Calculated properties

ThSi2-type BaGe2 [I4_1/amd], (110) face, 5.0 Å slab | PBEsol | density of states N(E) averaged over approximately EF ± 0.2 eV: 0.270 states/eV per atom
RuPt [P-6m2] | LDA | density of states N(E) averaged over approximately EF ± 0.2 eV: 1.390 states/eV per atom | ⟨vF⟩: 3.571 10⁵ m/s